{"compound": "boron–mercury neutral-atom pair in isolation", "system": "projectile: B, target: Hg at rest, energy: lab frame, scattering: classical, potential: repulsive part, state: lowest found", "method": "scalar-relativistic r2SCAN", "remark": "not checked against measurements", "nuclear contribution to the stopping cross section at 105 eV [eV Å²]": 28.0, "nuclear contribution to the stopping cross section at 316 eV [eV Å²]": 49.1, "nuclear contribution to the stopping cross section at 1054 eV [eV Å²]": 79.0, "nuclear contribution to the stopping cross section at 3162 eV [eV Å²]": 107}
{"compound": "tungsten silicide (WSi2)", "system": "(1 1 -1)-oriented surface, C11b structure, unreconstructed, vicinal to (110), second lowest-energy edge termination in PBEsol at midway chemical potentials, whose least coordinated atom is Si with 5 neighbours, stoichiometric", "method": "LDA on rescaled PBEsol geometries", "remark": "not checked against measurements", "surface energy γ [J m-2]": 2.78}
{"compound": "the gas-phase dissociation Mo(CF3)Cl5 → Mo(CF3)Cl4 + Cl", "method": "r2SCAN-D4//ωB97X-D3(BJ)", "remark": "not checked against measurements", "energy required to break the bond at T = 0 K [eV]": 1.78}
{"compound": "B on S's site in free-standing monolayer 1T-HfS2", "method": "rev-vdW-DF2", "remark": "depends on the cell's size; one charge is never the lowest in HSE06 (negative U); such values missed their lab check", "ε(0/-1) − Ev [eV]": 1.77, "Ec − ε(0/-1) [eV]": -0.55, "defect level ε(0/-1) with respect to the vacuum level [eV]": -4.75}
{"compound": "Ga-N bond breaking by HBr(aq) in GaN modeled as a Ga(OH)2(H2O)-NH2 cluster", "system": "1 M pre-complexed etchant, +3 explicit H2O, new metal-ligand bond forms first", "method": "r2SCAN-D4/SMD//B3LYP-D4", "remark": "this method missed its lab check; the change with temperature is unreliable; the metal has fewer neighbors than in many solids, so may react far more easily than its film; the metal may hold too few waters; ωB97M-V's barriers on metals are below measured ones", "log₁₀(k_TST/s⁻¹) per bond (80 °C, [preassociated etchant] = 1 M)": 7.4}
{"compound": "the gas-phase dissociative ionization e⁻ + HfCl3(dmp) → HfCl3⁺ + dmp + 2 e⁻", "system": "dmp: 3-dimethylaminopropyl", "method": "PBE0-D3(BJ)//ωB97X-D3(BJ)", "remark": "not checked against measurements", "thermochemical reaction threshold ΔE(0 K) [eV]": 11.77}
{"compound": "Al3CuLa", "space_group": "#107", "system": "r2SCAN-relaxed structure", "method": "HSE06 + Boltzmann transport with a constant mean free path", "remark": "not checked against measurements", "three-axis-averaged transverse orbital Δρ/ρ(0) at Bℓ = 100 T nm (ℓ the mean free path) [%]": 0.82, "three-axis-averaged transverse orbital Δρ/ρ(0) at Bℓ = 1000 T nm (ℓ the mean free path) [%]": 27, "three-axis-averaged longitudinal orbital magnetoresistance at Bλ = 100 T·nm [%]": 0.39, "three-axis-averaged longitudinal orbital magnetoresistance at Bλ = 1000 T·nm [%]": 12}
{"compound": "In-Ga-Zn oxide (amorphous, 2:1:2 metal atomic ratio)", "system": "O atom (of a hydroxyl; neighbours Ga at 1.91 Å (which has 4 O), Zn at 2.08 Å (5 O), In at 2.57 Å (6 O); H at 0.997 Å; 1.0 Å from the defect) at interstitial H (charge +1; as a hydroxyl; nearest metals Ga at 2.3 Å, Ga at 2.5 Å, Zn at 2.7 Å, Ga at 3.3 Å and In at 3.3 Å)", "method": "r2SCAN with half a core hole", "remark": "such values missed their lab check; a learned potential made the glass; includes a lasting rearrangement of the glass", "chemical shift of the O K absorption edge onset vs. the same atom with the defect absent [eV]": 1.35, "shift in the center of gravity of the O K-edge absorption relative to the same atom without the defect [eV]": 1.31}
{"compound": "B/P co-doped amorphous silica (3 B and 2 P per 14 Si, Si28B6P4O75 supercell)", "system": "reaction P=O + NH3 → P(NH2)-OH of one molecule with one P=O bond, at one 1.45 Å bond picked as typical, with the attacked P bonded to O at 1.45, O at 1.56, O at 1.56 and O at 1.58 Å, and the double bond's O to 1 P, with the molecule beside it, before it reacts", "method": "r2SCAN+rVV10", "remark": "the glass is a bond-switching model; other bonds change too", "attacked-P Bader charge [e]": 3.78, "net Bader charge on the double-bond oxygen [e]": -1.48, "AIM charge on the nitrogen atom from the reactant molecule [e]": -1.40, "Bader charge of the transferred hydrogen [e]": 0.43}
{"compound": "titanium disilicide (TiSi2)", "space_group": "#63", "system": "C(Si), Si 4c site with nearest-neighbor Si at 2.38 Å", "method": "RPBE + defect scattering theory", "remark": "not checked against measurements", "average residual resistivity per at.% over crystal directions, dilute limit [μΩ cm per at.%]": 4.77}
{"compound": "hydroxylated monoclinic ZrO2(-111) with 4.5 bridging OH nm⁻²", "system": "reaction O-H* + MoO2Cl2 → O-MoO2Cl* + HCl at a full inhibitor layer of (dimethylamino)trimethylsilane (bound by SiMe3(NMe2) + H* → SiC3H9* + C2H7N; 3.0 per nm²), less one molecule per cell,, in-plane cell area 1.33 nm², pressure of the gas 10 Pa", "method": "transition-state theory on rev-vdW-DF2//r2SCAN+rVV10", "remark": "not checked against measurements; from a constrained structure, not a true saddle; the products lie above the transition state; with estimated vibrations", "lg(k/s⁻¹) for the reaction starting from the adsorbed state, 400 °C": 12.6, "log10 of the probability of reaction per gas-surface collision at 400 °C": 0.0}
{"compound": "elemental silicon (Si)", "system": "Vac(Si), spin-polarized, total moment 0 μB at charge state 0 and 1 μB at charge state -1", "method": "HISS", "remark": "the spin is unsure; a lower electronic state was found; such values missed their lab check", "energy released on relaxing charge state 0 from the equilibrium geometry of charge state -1 to its own [eV]": 0.20, "dimensionless Huang–Rhys coupling constant S for the defect relaxing in charge state 0 from its charge -1 geometry": 14, "effective phonon energy ħΩ in charge state 0, along the 0/-1 configuration coordinate [meV]": 14, "energy released on relaxing charge state -1 from the equilibrium geometry of charge state 0 to its own [eV]": 0.26, "dimensionless Huang–Rhys coupling constant S for the defect relaxing in charge state -1 from its charge 0 geometry": 16, "effective phonon energy ħΩ in charge state -1, along the 0/-1 configuration coordinate [meV]": 16}
{"compound": "ruthenium monosilicide (RuSi)", "space_group": "#221", "system": "F(i)", "method": "RPBE", "remark": "not checked against measurements; a host atom left its site as it relaxed", "formation energy above that of the most favorable F site, at the Ru-rich extreme where the formation energy of a native defect falls to zero [eV]": 2.53, "formation energy above that of the most favorable F site, at the Si-rich extreme where the formation energy of a native defect falls to zero [eV]": 2.74, "relative formation energy of F (most stable site = 0) at chemical potentials midway between the two limits [eV]": 2.12}
{"compound": "gaseous CF3CF=CH2", "system": "name: 2,3,3,3-tetrafluoropropene", "method": "ωB97M-V//ωB97X-D3(BJ)", "remark": "not checked against measurements; the ion is at best metastable", "vertical detachment energy of the anion [eV]": 0.58}
{"compound": "zircon-type ZrSiO4", "system": "H(i)-F(O) pair, lowest-energy structure taken separately for each charge", "method": "DD-r2SCAN", "remark": "not checked against measurements", "V_rel (q = -1, EF = VBM) [Å³]": 6.2, "charge-state -1 relaxation volume, Fermi level pinned to the conduction band edge [Å³]": 1.9}
{"compound": "alpha-quartz silicon dioxide", "space_group": "#154", "system": "Ge(Si)-Al(Si) pair, q = 0, S = 1/2, approximately C1 symmetry", "method": "PBEsol on HSE06 geometries", "remark": "HSE06, which gave the structure, may spread the hole too far", "net spin magnetization summed over all Al sites [electrons]": -0.01, "net spin magnetization summed over all Ge sites [electrons]": -0.01, "net spin magnetization summed over all O sites [electrons]": 1.02, "net spin magnetization summed over all Si sites [electrons]": 0.00}
{"compound": "an O vacancy in amorphous In-Ga-Zn oxide (In:Ga:Zn = 3:1:1)", "system": "168-atom sample no. 7, Fermi level at the conduction band minimum, against ½O2", "method": "HSE06 (relaxed in HSE06)", "remark": "a learned potential made the glass; not checked against measurements; corrected for the glass's own relaxation", "combined formation (lowest) and long-range migration energy, E_f + Eb, in the +2 charge state [eV]": 2.49}
{"compound": "gaseous SiS", "system": "name: silicon monosulfide", "method": "binary-encounter-Bethe (BEB) theory on Hartree-Fock orbitals with an ωB97M-V threshold", "remark": "not checked against measurements", "total electron-impact ionization cross section at 12 eV [Å²]": 0.790, "total electron-impact ionization cross section at 15 eV [Å²]": 2.25, "total electron-impact ionization cross section at 20 eV [Å²]": 4.25, "total electron-impact ionization cross section at 30 eV [Å²]": 6.39, "total electron-impact ionization cross section at 50 eV [Å²]": 7.53, "total electron-impact ionization cross section at 70 eV [Å²]": 7.38}
{"compound": "gas-phase dissociation ZrEtCl3 → ZrCl3 + C2H5", "method": "ωB97M-V//ωB97X-D3(BJ)", "remark": "not checked against measurements", "energy required to break the bond at T = 0 K [eV]": 2.80}
{"compound": "indium zinc oxide (amorphous, 1 In per 1 Zn)", "system": "O atom (bonded to 3 In and 1 Zn; 3.41 Å from the defect) at an O vacancy holding one H (charge -1; as H on metal; the missing O was bonded to 2 In and 1 Zn; nearest metals In at 1.6 Å, In at 1.8 Å, Zn at 2.3 Å, In at 3.2 Å and In at 3.3 Å)", "method": "r2SCAN", "remark": "such values missed their lab check; a learned potential made the glass; the structure isn't a minimum in HSE06; it may ionize in a larger cell; metals trap two of the electrons, and in HSE06 such forms are almost never as stable as charge +1; the sign means little, as η is near 1", "¹⁷O C_Q [MHz]": -1.17, "asymmetry ηQ of the quadrupole coupling tensor": 0.96}
{"compound": "gallium zinc oxide (amorphous, 5 Ga per 1 Zn)", "system": "Ga atom (bonded to 5 O at 1.84 to 2.18 Å), sample 2, generated by quenching, no defect introduced", "method": "r2SCAN", "remark": "such values missed their lab check; a learned potential made the glass; the sign means little, as η is near 1", "⁷¹Ga quadrupolar coupling constant C_Q [MHz]": 15.4, "asymmetry ηQ of the quadrupole coupling tensor": 0.93}
{"compound": "an isolated pair of neutral Al and Fe atoms", "system": "lowest electronic state found, positive if the Fe end is positive", "method": "scalar-relativistic r2SCAN", "net electric dipole at a pair distance of 0.15 Å [D]": -2.41, "net electric dipole at a pair distance of 0.2 Å [D]": -2.69, "net electric dipole at a pair distance of 0.25 Å [D]": -2.95, "net electric dipole at a pair distance of 0.3 Å [D]": 1.81, "net electric dipole at a pair distance of 0.35 Å [D]": 1.75, "net electric dipole at a pair distance of 0.4 Å [D]": 1.56}
{"compound": "Σ73 (981)[-111] symmetric tilt grain boundary in fcc Ir", "method": "PBEsol", "remark": "the same calculation in r2SCAN missed its lab check; a lower structure may exist", "EGB [J m-2]": 1.667}
{"compound": "the transition state of the gas-phase silylation ScBr3 + Si2H6 → Sc(SiH3)Br2 + SiH3Br", "system": "singlet path", "method": "ωB97X-D3(BJ)", "Sc···Br separation in the bond undergoing cleavage [angstrom]": 2.58, "Mayer bond order of the breaking Sc–Br bond": 0.57, "length of the breaking Si–Si bond [angstrom]": 2.68, "breaking Si···Si Mayer bond order": 0.49, "length of the forming Sc–Si bond [angstrom]": 2.59, "Sc–Si Mayer bond order (forming bond)": 0.65}
{"compound": "Pt(MeCp)Me3 adsorbed on bare NiSi(010), in the setting Pnma, whose b is the shortest axis", "system": "coverage 0.89 per nm², intact", "method": "vdW-DF2", "remark": "not checked against measurements; partly dissociated, with a bond stretched by over 18%; the thin slab distorts; the surface is metastable, as it has a lower form; at best metastable, as a reacted form is lower in r2SCAN+rVV10", "binding energy to the surface (negative if bound) [eV]": -0.90}
{"compound": "HfSiO4", "space_group": "I41/amd", "system": "Sb on Hf's site", "method": "r2SCAN", "Bader charge of the Sb atom in charge state +1 [e]": 3.14, "Bader charge of the Sb atom in charge state -1 [e]": 2.17}
{"compound": "sinoite (disilicon dinitride oxide)", "system": "diffusion of interstitial Ti, path: the lowest for long-range travel along one line, charge +2", "method": "HSE06", "remark": "a rival form or path lies close; the supercell may bias an open shell's anisotropy; not checked against measurements", "dE_m/dε for in-plane biaxial strain, (001) plane (ε > 0 in tension) [meV/%]": -111, "dE_m/dε (uniaxial stress ∥ [100], tensile ε > 0) [meV/%]": 8}
{"compound": "amorphous InGaZnO4", "system": "Ga atom (bonded to 4 O; 2.33 Å from the defect) at interstitial H (charge +1; as a hydroxyl; nearest metals Ga at 2.3 Å, Zn at 2.5 Å, Zn at 2.5 Å, In at 2.6 Å and Zn at 2.7 Å)", "method": "r2SCAN", "remark": "such values missed their lab check; a learned potential made the glass", "⁷¹Ga quadrupolar coupling constant C_Q [MHz]": 13.4, "asymmetry ηQ of the quadrupole coupling tensor": 0.84}
{"compound": "the gas-phase abstraction GeCl4 + SiH3 → GeCl3 + SiH3Cl", "method": "ωB97X-D3(BJ)", "entropy of activation at 298 K and 1 bar (doublet pathway, from separated reactants) [J/(mol K)]": -112.4, "zero-point vibrational energy contribution to the enthalpy of activation from separated reactants along the doublet path [kJ mol⁻¹]": 2.3}
{"compound": "a free-standing (011) film of 8 cation layers cut from polar orthorhombic (Pca21) Hf0.5Zr0.5O2", "system": "polar axis c, Hf and Zr in alternate planes, with 1 × (3 O replaced by 2 N) on each face per 37 Å² cell", "method": "one-shot HSE06 on r2SCAN+rVV10 orbitals and geometries", "remark": "not checked against measurements; the k-mesh can miss a band edge", "IP of the P+ surface [eV]": 5.46, "ionization potential of the negatively polarized surface [eV]": 6.04, "electron affinity χ of the positively poled surface [eV]": 1.91, "electron affinity (negative polarization face) [eV]": 2.49, "calculated energy gap (counting any surface states) [eV]": 3.55}
{"compound": "gas-phase cleavage of the parent ion CF3CH2I⁺ into the fragment ion CH2ICF2⁺ and atomic F", "system": "parent molecule: 1,1,1-trifluoro-2-iodoethane", "method": "ωB97M-V//ωB97X-D3(BJ)", "remark": "not checked against measurements", "D(0 K) [eV]": 3.14}
{"compound": "Al-doped rutile TiO2 with 2 Al replacing Ti and 1 O vacancy per 8 formula units", "system": "(101) epilayer, -2% biaxial strain, most stable atomic arrangement identified, sp. gr. P1, crystallographic axes of ideal rutile", "method": "PBEsol", "remark": "the same calculation in PBEsol on the r2SCAN+rVV10 structure missed its lab check", "high-frequency dielectric constant along a": 5.65, "high-frequency dielectric constant along b": 5.61, "c-axis electronic dielectric constant": 6.49}